Computed values

* Fe2Zn2OTe3 (C222): r²SCAN (remark: doubtful: it relaxed to a cell whose proportions differ from the given one's by over 8%) net moment 0.00 μB per atom
* AuO6ScSr2 (#225): r²SCAN density 6.587 g/cm³, mean distance to the nearest neighbour 2.151 Å, lattice constant a 8.028 Å, mean distance from the Sr site to its 12 nearest neighbours 2.839 Å